| compound | space group | system | method | density of states within about 0.2 eV of the Fermi level [states/eV per atom] | spin polarisation near the Fermi level [%] | largest spin moment on one atom [μB] |
|---|---|---|---|---|---|---|
| PbVO3 | Pm-3m | constrained to the PbSbO3 lattice | WC | 0.462 | 99.99 | 0.981 |